Relaxed structures from a DFT study of interstitial O at the 1/2⟨110⟩ edge dislocation in Ag (Fm-3m)

They can include metastable forms and reference structures, such as a clean host or a free molecule. Learned potentials proposed many of the starting structures, and made any amorphous part.

The defect in the dipole's cell (Ag744O), relaxed in PBEsol with the first 502 atoms held:
745
Lattice="44.7243 0 0 0.0742 28.0606 2.4825 0 0 9.93" pbc="T T T"
Ag 2.851 1.278 0.74
Ag 17.828 1.309 0.727
Ag 5.831 1.37 0.713
Ag 8.823 1.406 0.7
Ag 11.834 1.407 0.698
Ag 14.84 1.382 0.706
Ag 21.371 8.113 0.733
Ag 38.652 0.923 0.821
Ag 41.619 1.02 0.801
Ag 44.594 1.149 0.772
Ag 2.205 8.219 0.763
Ag 18.615 8.267 0.823
Ag 4.942 8.344 0.886
Ag 15.89 8.344 0.969
Ag 7.666 8.354 1.034
Ag 10.408 8.318 1.119
Ag 13.159 8.323 1.093
Ag 7.291 3.689 1.427
Ag 10.323 3.689 1.405
Ag 13.361 3.683 1.412
Ag 16.388 3.652 1.448
Ag 1.283 3.509 1.516
Ag 19.396 3.549 1.497
Ag 4.277 3.631 1.471
Ag 28.517 10.221 1.529
Ag 31.339 10.193 1.513
Ag 34.165 10.188 1.512
Ag 36.99 10.206 1.524
Ag 39.812 10.262 1.542
Ag 37.128 3.201 1.586
Ag 40.073 3.27 1.574
Ag 43.03 3.377 1.551
Ag 25.702 10.288 1.553
Ag 22.903 10.407 1.585
Ag 42.62 10.367 1.566
Ag 0.684 10.513 1.605
Ag 20.121 10.562 1.635
Ag 39.712 17.345 1.584
Ag 3.462 10.659 1.667
Ag 6.243 10.733 1.748
Ag 17.342 10.686 1.708
Ag 42.49 17.479 1.653
Ag 0.55 17.631 1.697
Ag 3.353 17.748 1.724
Ag 6.171 17.817 1.743
Ag 14.646 17.824 1.748
Ag 9.02 10.729 1.817
Ag 11.79 10.718 1.832
Ag 14.562 10.723 1.789
Ag 8.997 17.844 1.758
Ag 11.822 17.844 1.761
Ag 8.808 5.973 2.09
Ag 11.844 5.965 2.076
Ag 14.892 5.957 2.115
Ag 17.975 5.896 2.209
Ag 5.738 5.956 2.161
Ag 41.464 5.625 2.344
Ag 23.972 5.651 2.331
Ag 44.409 5.737 2.311
Ag 21.005 5.773 2.288
Ag 2.676 5.865 2.253
Ag 29.819 5.511 2.363
Ag 32.726 5.492 2.366
Ag 35.631 5.503 2.367
Ag 38.542 5.545 2.361
Ag 26.904 5.562 2.354
Ag 35.565 12.558 2.35
Ag 38.371 12.588 2.378
Ag 41.173 12.672 2.41
Ag 43.964 12.809 2.443
Ag 7.437 27.154 2.445
Ag 10.408 27.176 2.444
Ag 13.383 27.163 2.445
Ag 2.026 12.96 2.481
Ag 18.78 12.996 2.5
Ag 4.818 13.067 2.527
Ag 40.976 19.775 2.482
Ag 40.269 26.726 2.541
Ag 43.249 26.849 2.509
Ag 1.503 26.981 2.479
Ag 4.472 27.089 2.455
Ag 16.354 27.112 2.452
Ag 7.614 13.105 2.576
Ag 10.404 13.104 2.605
Ag 13.193 13.098 2.594
Ag 15.985 13.076 2.55
Ag 43.745 19.926 2.555
Ag 1.839 20.052 2.575
Ag 4.688 20.14 2.578
Ag 7.549 20.188 2.581
Ag 10.413 20.203 2.584
Ag 13.275 20.193 2.583
Ag 16.134 20.155 2.579
Ag 1.36 1.215 3.238
Ag 4.34 1.331 3.207
Ag 7.325 1.394 3.187
Ag 10.328 1.41 3.181
Ag 13.339 1.399 3.183
Ag 16.335 1.353 3.197
Ag 31.307 7.837 3.17
Ag 34.17 7.833 3.171
Ag 25.595 7.933 3.179
Ag 28.447 7.867 3.174
Ag 37.033 7.854 3.174
Ag 39.893 7.911 3.177
Ag 22.768 8.042 3.195
Ag 42.737 8.008 3.181
Ag 0.821 8.142 3.21
Ag 39.749 14.986 3.238
Ag 37.169 0.891 3.308
Ag 40.134 0.966 3.295
Ag 43.105 1.082 3.269
Ag 19.987 8.192 3.252
Ag 3.578 8.291 3.299
Ag 42.539 15.107 3.282
Ag 0.601 15.26 3.319
Ag 17.251 8.322 3.375
Ag 6.304 8.363 3.445
Ag 3.395 15.386 3.351
Ag 17.415 15.407 3.36
Ag 6.198 15.457 3.383
Ag 9.004 15.478 3.409
Ag 11.808 15.476 3.415
Ag 14.612 15.46 3.395
Ag 0.195 22.325 3.434
Ag 3.134 22.431 3.405
Ag 6.052 22.502 3.391
Ag 8.961 22.537 3.387
Ag 11.866 22.54 3.388
Ag 14.774 22.515 3.392
Ag 14.527 8.338 3.522
Ag 41.941 22.197 3.485
Ag 9.034 8.334 3.572
Ag 11.785 8.315 3.603
Ag 5.781 3.67 3.93
Ag 8.806 3.692 3.894
Ag 11.843 3.686 3.887
Ag 14.876 3.675 3.91
Ag 41.549 3.32 4.047
Ag 44.516 3.442 4.017
Ag 20.892 3.481 4.002
Ag 2.778 3.575 3.977
Ag 17.894 3.609 3.955
Ag 27.108 10.249 4.022
Ag 29.928 10.204 4.002
Ag 32.752 10.188 3.993
Ag 35.578 10.193 3.999
Ag 38.402 10.228 4.015
Ag 24.3 10.341 4.05
Ag 41.218 10.309 4.035
Ag 35.658 3.181 4.069
Ag 38.599 3.23 4.064
Ag 44.016 10.436 4.065
Ag 21.511 10.482 4.09
Ag 2.073 10.59 4.115
Ag 41.101 17.405 4.104
Ag 18.733 10.634 4.151
Ag 4.852 10.708 4.189
Ag 15.952 10.715 4.233
Ag 43.88 17.557 4.16
Ag 1.949 17.695 4.195
Ag 4.76 17.789 4.216
Ag 7.584 17.835 4.234
Ag 10.41 17.846 4.244
Ag 13.234 17.837 4.239
Ag 16.056 17.802 4.22
Ag 43.327 24.556 4.23
Ag 1.575 24.684 4.197
Ag 4.529 24.784 4.176
Ag 7.472 24.844 4.168
Ag 16.298 24.805 4.175
Ag 10.412 24.866 4.168
Ag 13.353 24.854 4.169
Ag 7.633 10.738 4.27
Ag 10.406 10.721 4.314
Ag 13.175 10.72 4.3
Ag 40.337 24.427 4.273
Ag 16.433 5.937 4.64
Ag 7.278 5.972 4.6
Ag 10.327 5.968 4.559
Ag 13.363 5.963 4.571
Ag 19.499 5.839 4.736
Ag 4.199 5.92 4.693
Ag 28.363 5.532 4.842
Ag 31.273 5.498 4.847
Ag 34.178 5.494 4.849
Ag 37.086 5.52 4.848
Ag 25.441 5.602 4.827
Ag 40.001 5.581 4.837
Ag 22.495 5.708 4.795
Ag 42.932 5.678 4.812
Ag 1.173 5.801 4.769
Ag 36.968 12.568 4.845
Ag 39.773 12.623 4.877
Ag 42.57 12.736 4.909
Ag 0.633 12.886 4.944
Ag 39.609 19.711 4.902
Ag 2.988 27.04 4.948
Ag 5.954 27.127 4.931
Ag 14.869 27.143 4.93
Ag 8.922 27.17 4.926
Ag 11.896 27.174 4.927
Ag 20.174 12.93 4.96
Ag 3.421 13.022 4.986
Ag 17.383 13.045 5.007
Ag 6.216 13.094 5.035
Ag 42.354 19.851 5.01
Ag 38.779 26.68 5.037
Ag 41.759 26.784 5.008
Ag 44.739 26.916 4.976
Ag 9.01 13.107 5.078
Ag 11.798 13.101 5.087
Ag 14.588 13.092 5.058
Ag 0.425 19.994 5.052
Ag 3.261 20.101 5.06
Ag 6.118 20.168 5.062
Ag 8.981 20.199 5.065
Ag 11.844 20.201 5.067
Ag 14.705 20.178 5.064
Ag 44.594 1.149 5.736
Ag 2.851 1.278 5.705
Ag 17.828 1.309 5.692
Ag 5.831 1.37 5.678
Ag 8.823 1.406 5.665
Ag 11.834 1.407 5.663
Ag 14.84 1.382 5.671
Ag 29.877 7.848 5.654
Ag 32.739 7.832 5.652
Ag 35.602 7.84 5.655
Ag 27.019 7.895 5.659
Ag 38.464 7.878 5.658
Ag 24.177 7.982 5.667
Ag 41.318 7.954 5.66
Ag 21.371 8.113 5.698
Ag 44.147 8.07 5.673
Ag 2.206 8.219 5.728
Ag 38.352 14.95 5.695
Ag 41.145 15.039 5.744
Ag 38.651 0.923 5.786
Ag 41.619 1.02 5.766
Ag 18.615 8.267 5.788
Ag 43.932 15.184 5.784
Ag 1.997 15.329 5.818
Ag 4.796 15.429 5.849
Ag 4.942 8.344 5.851
Ag 15.89 8.344 5.934
Ag 16.013 15.44 5.86
Ag 7.601 15.472 5.88
Ag 10.407 15.479 5.898
Ag 13.21 15.471 5.89
Ag 43.437 22.262 5.939
Ag 1.668 22.382 5.9
Ag 4.594 22.471 5.879
Ag 7.507 22.523 5.871
Ag 10.414 22.542 5.87
Ag 13.32 22.531 5.872
Ag 16.231 22.489 5.879
Ag 7.666 8.354 5.999
Ag 40.428 22.137 6.005
Ag 10.408 8.318 6.084
Ag 13.159 8.323 6.058
Ag 4.277 3.631 6.436
Ag 7.291 3.689 6.392
Ag 10.324 3.689 6.37
Ag 13.361 3.683 6.378
Ag 16.388 3.652 6.413
Ag 40.073 3.27 6.54
Ag 43.03 3.377 6.516
Ag 1.283 3.509 6.481
Ag 19.396 3.549 6.462
Ag 28.517 10.221 6.494
Ag 31.34 10.193 6.478
Ag 34.165 10.188 6.477
Ag 36.99 10.206 6.489
Ag 25.702 10.289 6.518
Ag 39.812 10.262 6.507
Ag 42.62 10.367 6.531
Ag 39.712 17.345 6.549
Ag 37.128 3.201 6.55
Ag 22.903 10.407 6.55
Ag 0.684 10.512 6.57
Ag 20.121 10.562 6.6
Ag 3.462 10.659 6.632
Ag 42.49 17.479 6.618
Ag 8.942 24.859 6.65
Ag 6.243 10.733 6.713
Ag 17.343 10.687 6.673
Ag 0.55 17.631 6.662
Ag 3.353 17.748 6.689
Ag 6.171 17.817 6.708
Ag 8.997 17.844 6.723
Ag 11.822 17.844 6.725
Ag 14.646 17.824 6.713
Ag 41.834 24.489 6.733
Ag 0.092 24.622 6.695
Ag 3.054 24.738 6.667
Ag 6.001 24.819 6.653
Ag 14.825 24.834 6.654
Ag 11.883 24.864 6.651
Ag 9.02 10.73 6.781
Ag 11.79 10.718 6.797
Ag 14.563 10.723 6.754
Ag 11.843 5.965 7.041
Ag 5.738 5.956 7.126
Ag 8.807 5.973 7.055
Ag 14.893 5.957 7.08
Ag 2.676 5.865 7.218
Ag 17.974 5.896 7.174
Ag 29.819 5.511 7.328
Ag 32.726 5.492 7.331
Ag 35.631 5.503 7.332
Ag 38.542 5.546 7.326
Ag 26.904 5.562 7.319
Ag 41.464 5.625 7.309
Ag 23.972 5.651 7.296
Ag 44.409 5.737 7.276
Ag 21.005 5.773 7.252
Ag 35.565 12.558 7.314
Ag 38.371 12.589 7.343
Ag 41.173 12.673 7.375
Ag 43.964 12.809 7.408
Ag 2.026 12.96 7.446
Ag 40.976 19.775 7.447
Ag 1.503 26.981 7.444
Ag 4.472 27.089 7.42
Ag 16.354 27.112 7.416
Ag 7.437 27.154 7.41
Ag 10.408 27.176 7.409
Ag 13.383 27.163 7.411
Ag 18.78 12.996 7.465
Ag 4.818 13.067 7.492
Ag 7.614 13.105 7.541
Ag 15.985 13.076 7.515
Ag 43.745 19.926 7.52
Ag 1.839 20.052 7.54
Ag 4.688 20.14 7.543
Ag 7.549 20.188 7.546
Ag 10.413 20.203 7.549
Ag 13.275 20.193 7.548
Ag 16.134 20.155 7.544
Ag 40.269 26.726 7.506
Ag 43.249 26.849 7.474
Ag 10.404 13.104 7.57
Ag 13.192 13.098 7.559
Ag 10.327 1.41 8.146
Ag 13.339 1.398 8.148
Ag 31.307 7.837 8.135
Ag 34.17 7.833 8.136
Ag 25.595 7.933 8.144
Ag 28.447 7.867 8.139
Ag 37.033 7.854 8.139
Ag 39.893 7.911 8.141
Ag 42.737 8.008 8.146
Ag 43.105 1.082 8.234
Ag 1.36 1.215 8.203
Ag 4.34 1.331 8.172
Ag 7.325 1.394 8.152
Ag 16.335 1.353 8.162
Ag 22.768 8.043 8.16
Ag 0.821 8.142 8.175
Ag 19.987 8.192 8.217
Ag 39.749 14.986 8.203
Ag 42.539 15.107 8.247
Ag 37.169 0.891 8.273
Ag 40.134 0.966 8.26
Ag 3.578 8.291 8.264
Ag 17.251 8.322 8.34
Ag 0.601 15.26 8.284
Ag 3.395 15.386 8.316
Ag 17.414 15.407 8.325
Ag 6.198 15.457 8.348
Ag 6.304 8.363 8.41
Ag 9.004 15.478 8.374
Ag 11.808 15.476 8.38
Ag 14.612 15.46 8.36
Ag 41.941 22.198 8.45
Ag 0.196 22.325 8.399
Ag 3.134 22.43 8.37
Ag 6.052 22.502 8.356
Ag 8.961 22.537 8.352
Ag 11.866 22.54 8.353
Ag 14.774 22.515 8.357
Ag 9.034 8.333 8.537
Ag 14.527 8.338 8.487
Ag 11.785 8.315 8.568
Ag 2.778 3.575 8.942
Ag 17.894 3.609 8.92
Ag 5.782 3.67 8.895
Ag 8.805 3.692 8.86
Ag 11.843 3.686 8.852
Ag 14.877 3.675 8.874
Ag 35.658 3.181 9.034
Ag 38.599 3.23 9.029
Ag 41.55 3.319 9.012
Ag 44.516 3.442 8.982
Ag 20.893 3.481 8.967
Ag 27.108 10.249 8.987
Ag 29.928 10.204 8.967
Ag 32.752 10.188 8.958
Ag 35.578 10.193 8.964
Ag 38.402 10.228 8.98
Ag 24.3 10.341 9.015
Ag 41.218 10.309 9
Ag 44.016 10.436 9.03
Ag 21.51 10.483 9.055
Ag 2.073 10.59 9.08
Ag 18.732 10.634 9.116
Ag 41.101 17.405 9.068
Ag 43.88 17.557 9.124
Ag 4.529 24.783 9.141
Ag 7.472 24.844 9.133
Ag 16.298 24.805 9.14
Ag 10.413 24.866 9.133
Ag 13.353 24.854 9.134
Ag 4.852 10.708 9.154
Ag 7.633 10.737 9.235
Ag 15.952 10.715 9.198
Ag 1.949 17.695 9.159
Ag 4.761 17.789 9.18
Ag 7.584 17.835 9.198
Ag 10.41 17.847 9.208
Ag 13.234 17.837 9.203
Ag 16.056 17.802 9.184
Ag 40.337 24.427 9.238
Ag 43.327 24.556 9.195
Ag 1.575 24.684 9.162
Ag 10.405 10.721 9.279
Ag 13.175 10.721 9.265
Ag 10.328 5.968 9.524
Ag 13.363 5.963 9.535
Ag 16.434 5.937 9.606
Ag 7.278 5.973 9.566
Ag 1.173 5.801 9.734
Ag 19.5 5.839 9.701
Ag 4.199 5.92 9.658
Ag 28.363 5.532 9.807
Ag 31.273 5.498 9.812
Ag 34.178 5.494 9.814
Ag 37.086 5.52 9.813
Ag 25.441 5.602 9.792
Ag 40.001 5.581 9.802
Ag 22.495 5.708 9.76
Ag 42.932 5.678 9.777
Ag 36.968 12.568 9.81
Ag 39.773 12.623 9.842
Ag 42.57 12.736 9.874
Ag 0.633 12.886 9.909
Ag 20.174 12.93 9.925
Ag 39.609 19.711 9.866
Ag 44.739 26.916 9.94
Ag 2.988 27.04 9.912
Ag 5.954 27.127 9.895
Ag 14.869 27.143 9.894
Ag 8.921 27.17 9.89
Ag 11.896 27.174 9.892
Ag 3.421 13.022 9.951
Ag 17.383 13.045 9.972
Ag 6.216 13.094 10
Ag 9.01 13.106 10.043
Ag 14.588 13.092 10.023
Ag 42.354 19.851 9.974
Ag 0.425 19.994 10.016
Ag 3.261 20.101 10.024
Ag 6.118 20.168 10.026
Ag 8.981 20.199 10.029
Ag 11.844 20.201 10.031
Ag 14.705 20.178 10.028
Ag 38.779 26.68 10.001
Ag 41.759 26.784 9.972
Ag 11.798 13.101 10.052
Ag 29.877 7.848 10.619
Ag 32.739 7.832 10.617
Ag 35.602 7.84 10.62
Ag 27.019 7.895 10.624
Ag 38.464 7.878 10.623
Ag 24.177 7.982 10.632
Ag 41.318 7.954 10.625
Ag 44.147 8.07 10.638
Ag 38.352 14.95 10.66
Ag 41.145 15.039 10.708
Ag 43.932 15.184 10.748
Ag 1.997 15.329 10.782
Ag 4.796 15.429 10.813
Ag 16.014 15.439 10.824
Ag 7.601 15.472 10.844
Ag 4.595 22.471 10.843
Ag 7.507 22.523 10.835
Ag 10.414 22.542 10.834
Ag 13.32 22.531 10.836
Ag 16.231 22.489 10.843
Ag 10.406 15.479 10.862
Ag 13.21 15.471 10.854
Ag 43.437 22.262 10.903
Ag 1.668 22.382 10.864
Ag 40.428 22.137 10.969
Ag 3.054 24.739 11.631
Ag 6.002 24.819 11.617
Ag 14.825 24.834 11.618
Ag 8.943 24.859 11.614
Ag 11.883 24.864 11.615
Ag 41.834 24.489 11.697
Ag 0.092 24.622 11.659
Ag 26.779 0.923 0.803
Ag 29.732 0.861 0.812
Ag 32.707 0.858 0.817
Ag 35.688 0.879 0.827
Ag 23.802 1.055 0.78
Ag 20.812 1.194 0.754
Ag 22.388 3.414 1.535
Ag 28.305 3.207 1.578
Ag 31.241 3.17 1.58
Ag 34.184 3.172 1.583
Ag 25.361 3.29 1.561
Ag 25.824 17.356 1.594
Ag 23.048 17.516 1.65
Ag 20.264 17.66 1.691
Ag 17.461 17.764 1.723
Ag 30.032 19.681 2.196
Ag 32.784 19.699 2.181
Ag 35.525 19.674 2.231
Ag 32.759 12.554 2.342
Ag 27.301 19.655 2.35
Ag 27.155 12.608 2.389
Ag 29.957 12.567 2.356
Ag 24.357 12.706 2.423
Ag 38.248 19.671 2.354
Ag 21.567 12.852 2.457
Ag 24.548 19.803 2.478
Ag 21.776 19.958 2.537
Ag 28.281 26.608 2.54
Ag 25.288 26.749 2.508
Ag 22.296 26.899 2.488
Ag 19.319 27.023 2.467
Ag 18.965 20.075 2.561
Ag 31.28 26.615 2.551
Ag 34.309 26.637 2.575
Ag 37.298 26.656 2.568
Ag 19.318 1.259 3.224
Ag 31.369 14.936 3.162
Ag 34.161 14.92 3.157
Ag 36.955 14.928 3.189
Ag 28.583 14.95 3.199
Ag 28.252 0.89 3.292
Ag 31.214 0.859 3.296
Ag 34.202 0.872 3.307
Ag 25.299 0.982 3.27
Ag 22.308 1.126 3.25
Ag 25.79 15.011 3.25
Ag 22.997 15.143 3.286
Ag 20.212 15.297 3.323
Ag 26.203 22.05 3.308
Ag 23.447 22.241 3.426
Ag 20.572 22.363 3.407
Ag 17.675 22.455 3.397
Ag 30.117 22.062 3.568
Ag 38.911 22.089 3.564
Ag 32.908 22.068 3.689
Ag 35.869 22.054 3.651
Ag 32.774 17.303 3.932
Ag 23.88 3.347 4.03
Ag 27.225 17.339 4.039
Ag 29.998 17.333 3.963
Ag 35.546 17.285 3.96
Ag 38.323 17.305 4.028
Ag 26.834 3.246 4.055
Ag 29.772 3.187 4.064
Ag 32.711 3.169 4.062
Ag 24.437 17.431 4.104
Ag 21.662 17.597 4.157
Ag 18.867 17.72 4.19
Ag 25.17 24.467 4.238
Ag 22.179 24.617 4.208
Ag 19.232 24.727 4.189
Ag 28.234 24.3 4.271
Ag 37.352 24.356 4.322
O 28.091 21.991 4.354
Ag 31.344 24.382 4.356
Ag 34.359 24.36 4.354
Ag 31.416 19.709 4.67
Ag 34.164 19.685 4.677
Ag 31.357 12.561 4.828
Ag 34.163 12.551 4.825
Ag 28.669 19.718 4.773
Ag 36.891 19.661 4.771
Ag 28.556 12.586 4.853
Ag 25.754 12.651 4.889
Ag 22.96 12.776 4.922
Ag 25.922 19.712 4.917
Ag 17.834 27.075 4.942
Ag 23.183 19.898 5.004
Ag 20.385 20.025 5.034
Ag 29.765 26.611 5.026
Ag 26.798 26.66 5.002
Ag 23.789 26.83 4.98
Ag 20.803 26.969 4.961
Ag 17.555 20.119 5.053
Ag 32.811 26.645 5.053
Ag 35.808 26.645 5.057
Ag 32.767 14.927 5.636
Ag 23.802 1.054 5.742
Ag 20.814 1.192 5.719
Ag 29.978 14.945 5.657
Ag 35.557 14.92 5.652
Ag 27.186 14.975 5.705
Ag 26.774 0.934 5.768
Ag 29.733 0.871 5.78
Ag 32.718 0.87 5.786
Ag 35.692 0.88 5.793
Ag 24.39 15.071 5.751
Ag 21.604 15.225 5.787
Ag 18.814 15.358 5.823
Ag 22.046 22.306 5.902
Ag 19.128 22.413 5.883
Ag 25.03 22.161 5.956
Ag 37.393 22.064 6.092
Ag 31.363 22.072 6.204
Ag 34.365 22.056 6.159
Ag 31.388 17.317 6.422
Ag 34.16 17.295 6.422
Ag 28.304 3.207 6.546
Ag 31.241 3.172 6.547
Ag 34.187 3.176 6.549
Ag 25.359 3.291 6.528
Ag 22.389 3.414 6.499
Ag 28.616 17.329 6.471
Ag 36.933 17.288 6.473
Ag 28.375 22.079 6.507
Ag 25.827 17.363 6.559
Ag 23.05 17.52 6.617
Ag 20.264 17.663 6.656
Ag 17.461 17.765 6.687
Ag 26.707 24.373 6.746
Ag 23.691 24.534 6.69
Ag 20.715 24.67 6.68
Ag 17.766 24.771 6.663
Ag 35.85 24.348 6.825
Ag 29.83 24.387 6.832
Ag 32.845 24.36 6.832
Ag 38.846 24.384 6.782
Ag 32.784 19.701 7.138
Ag 30.032 19.715 7.2
Ag 35.525 19.672 7.197
Ag 29.957 12.568 7.319
Ag 32.76 12.553 7.305
Ag 27.282 19.663 7.333
Ag 38.248 19.671 7.32
Ag 27.154 12.61 7.352
Ag 24.355 12.705 7.388
Ag 21.566 12.853 7.422
Ag 19.32 27.023 7.433
Ag 24.563 19.815 7.456
Ag 21.783 19.959 7.501
Ag 18.969 20.075 7.525
Ag 28.277 26.642 7.505
Ag 31.31 26.649 7.528
Ag 34.314 26.64 7.541
Ag 37.298 26.656 7.533
Ag 25.293 26.752 7.467
Ag 22.301 26.895 7.451
Ag 31.373 14.928 8.122
Ag 34.163 14.918 8.123
Ag 25.292 0.988 8.241
Ag 22.308 1.125 8.214
Ag 19.32 1.256 8.187
Ag 36.955 14.929 8.155
Ag 25.785 15.008 8.211
Ag 28.582 14.95 8.156
Ag 28.255 0.881 8.264
Ag 31.218 0.855 8.263
Ag 34.205 0.87 8.273
Ag 22.996 15.145 8.252
Ag 20.21 15.296 8.288
Ag 23.515 22.237 8.377
Ag 20.585 22.359 8.366
Ag 17.677 22.454 8.361
Ag 26.523 22.099 8.538
Ag 38.915 22.09 8.53
Ag 32.877 22.06 8.644
Ag 35.873 22.054 8.61
Ag 29.889 22.067 8.764
Ag 30.002 17.302 8.923
Ag 32.776 17.297 8.897
Ag 35.546 17.288 8.924
Ag 26.836 3.243 9.02
Ag 29.773 3.183 9.028
Ag 32.712 3.167 9.029
Ag 23.878 3.349 8.997
Ag 27.22 17.316 9.005
Ag 38.323 17.307 8.993
Ag 24.438 17.435 9.074
Ag 21.659 17.593 9.119
Ag 18.864 17.718 9.154
Ag 28.225 24.313 9.231
Ag 25.173 24.472 9.186
Ag 22.197 24.604 9.166
Ag 19.238 24.722 9.151
Ag 31.348 24.369 9.31
Ag 34.347 24.35 9.316
Ag 37.349 24.354 9.287
Ag 31.414 19.687 9.631
Ag 34.157 19.689 9.639
Ag 28.662 19.678 9.724
Ag 36.888 19.662 9.736
Ag 34.164 12.549 9.79
Ag 28.555 12.583 9.816
Ag 31.358 12.556 9.792
Ag 25.754 12.648 9.853
Ag 22.959 12.774 9.886
Ag 25.931 19.726 9.892
Ag 23.792 26.827 9.944
Ag 20.808 26.963 9.924
Ag 17.835 27.073 9.905
Ag 23.171 19.886 9.957
Ag 20.376 20.019 9.998
Ag 17.55 20.117 10.016
Ag 29.775 26.613 9.987
Ag 32.812 26.641 10.02
Ag 35.807 26.641 10.022
Ag 26.787 26.682 9.967
Ag 29.978 14.93 10.62
Ag 32.768 14.919 10.601
Ag 35.558 14.921 10.617
Ag 27.185 14.963 10.67
Ag 24.39 15.065 10.716
Ag 21.605 15.223 10.752
Ag 18.814 15.356 10.788
Ag 24.92 22.166 10.835
Ag 22.021 22.3 10.849
Ag 19.125 22.411 10.845
Ag 28.159 22.065 11.045
Ag 31.43 22.059 11.099
Ag 34.381 22.057 11.113
Ag 37.39 22.064 11.058
Ag 28.615 17.299 11.441
Ag 31.392 17.296 11.385
Ag 34.16 17.294 11.387
Ag 36.933 17.289 11.439
Ag 20.712 24.669 11.641
Ag 17.766 24.77 11.627
Ag 29.775 24.308 11.728
Ag 26.679 24.38 11.676
Ag 38.846 24.383 11.747
Ag 23.676 24.539 11.667
Ag 35.849 24.349 11.788
Ag 32.842 24.357 11.805
